Computed values

Compound, Space group, Method, Result
HgZnSn2Bi4, I-4, DFT (LDA), electronic density of states near the Fermi level (within about 0.2 eV) 0.106 states/eV per atom
P4SiTl2Zn, I-42m, MACE-MPA-0+D3(BJ) (machine-learned potential), formation enthalpy 0.00 eV/atom
LaCuAl5, P4/mmm, PET-OMAD-S (machine-learned potential), atomic volume 18.6 A^3/atom
NiPdPtSi3, R3m, optB88-vdW, electronic density of states near the Fermi level (within about 0.2 eV) 0.364 states/eV per atom